{"formula": "CsRb3Ni2O4", "sg": "Amm2", "xc": "Hartree-Fock", "total magnetic moment per atom [μB per atom]": 0.4}
{"formula": "ZnCd3S2Te2", "sg": "Cm", "xc": "DFT-HSE06", "calculated E_g (direct) [eV]": 1.419}
{"formula": "Cs2BiOF5", "sg": "I4mm", "xc": "DFT-r2SCAN", "density [g/cm3]": 4.786, "average distance from each atom to its closest neighbor [angstrom]": 2.289, "mean distance d_avg of the 6 nearest atoms from the Bi site [angstrom]": 2.045}
{"formula": "Ir2PdZn3", "sg": "Cmmm", "xc": "DFT (LDA)", "near-Fermi-level density of states (DOS, window half-width ≈ 0.2 eV) [states/eV per atom]": 0.465}
{"formula": "Bi2Te3 (bismuth(III) telluride)", "sg": "P2_1/m", "xc": "DFT-r2SCAN", "d_avg (Te site to first-shell neighbours) [angstrom]": 3.173}
{"formula": "Hf2NbBi", "sg": "P4/mmm", "case": "keeping the Hf2NbSb lattice", "xc": "DFT-r2SCAN", "remark": "without LO-TO splitting", "highest Γ-point phonon frequency [cm^-1]": 213}
{"formula": "ScZrN", "sg": "P-6m2", "case": "biaxially strained by -1.5% in the (11-20) plane", "xc": "DFT-HSE06", "near-Fermi-level density of states (DOS, window half-width ≈ 0.2 eV) [states/eV per atom]": 0.218, "strain energy E_s [meV/atom]": 6.522, "average in-plane stress (σ_xx + σ_yy)/2 (tensile > 0) [GPa]": -4.553}
{"formula": "In3Al2As5", "sg": "I-4m2", "xc": "r2SCAN+D4", "calculated band-gap energy [eV]": 0.9}
{"formula": "La4Pd2Zn2BC", "sg": "I4/mmm", "case": "uniaxial strain ∥ [100]: +2.4%", "xc": "PET-MAD-S 1.6 (machine-learned potential)", "strain energy E_s [meV/atom]": 1.732, "tension-positive uniaxial stress [GPa]": 0.965}
{"formula": "La2RuZn3", "sg": "R-3m", "xc": "SevenNet-0 (machine-learned potential)", "remark": "doubtful: it relaxed to a cell whose proportions differ from the given one's by over 8%", "frequency of the lowest Γ-point optical mode (negative values denote imaginary frequencies) [cm^-1]": -39.75}
{"formula": "MoGe", "sg": "P2_13", "xc": "DFT-r2SCAN", "remark": "without LO-TO splitting", "highest Γ-point phonon frequency [cm^-1]": 303}
{"formula": "HfSeH2", "sg": "R3m", "xc": "DFT-r2SCAN", "remark": "doubtful", "CBM effective mass [m_0]": 0.32}
{"formula": "Sr3CuAg2As3", "sg": "R32", "case": "-3% biaxial strain in the (10-10) plane", "xc": "PBEsol+D3(BJ)", "near-Fermi-level density of states (DOS, window half-width ≈ 0.2 eV) [states/eV per atom]": 0.176}
{"formula": "SrCl2 (strontium dichloride)", "sg": "P-3m1", "xc": "DD-RSH-CAM", "calculated E_g (direct) [eV]": 8.440, "lab value": "SrCl2 (Fm-3m): band gap 7.5 eV"}
{"formula": "Ba2CaNbO6", "sg": "C2/m", "case": "uniaxial strain ∥ [100]: -4.5%", "xc": "DFT-r2SCAN", "longest Nb bond length in the first coordination shell [angstrom]": 1.988, "mean transverse strain ε_trans [%]": 1.337}
{"formula": "Al2RuPd", "sg": "Fm-3m", "case": "keeping the Hf2RuPd lattice", "xc": "DFT-HSE06", "frequency of the lowest Γ-point optical mode (negative values denote imaginary frequencies) [cm^-1]": 70.97}